DFT results

| compound | system | functional | remark | quadrupole coupling C_Q of ¹¹⁵In [MHz] |
|---|---|---|---|---|
| amorphous InGaZnO4 of low density (5.24 g/cm³) | In atom (bonded to 5 O; 3.29 Å from the defect) at an O vacancy (charge +2; the missing O was bonded to 1 In, 1 Ga and 1 Zn; nearest metals In at 2.2 Å, Zn at 2.7 Å, Ga at 2.8 Å, Zn at 3.0 Å and Zn at 3.2 Å) | HSE06 on r2SCAN geometries | such values missed their lab check, which had only other elements; a learned potential made the glass | -199 |